First-principles data

| crystal | space group | case | theory | result |
|---|---|---|---|---|
| Ba2Ca4Sr3Mg3 | C2/m, no. 12 | - | GGA-PBEsol | bulk modulus B0 16 GPa |
| WPt2Ni | I4/mmm, no. 139 | fixed WRu2Ni cell | AM05 | density of states N(E) averaged over approximately EF ± 0.2 eV 0.606 states/eV per atom; average vF 3.740 10⁵ m/s; max. atomic spin moment ms 0.000 μB |
| YAuAgIn | F-43m, no. 216 | - | GGA-PBEsol | cell volume per atom 20.3 Å^3/atom |
| ordered Ge0.8Si0.2 | R3m, no. 160 | - | GFN1-xTB (tight binding) | cell volume per atom 23.9 Å^3/atom |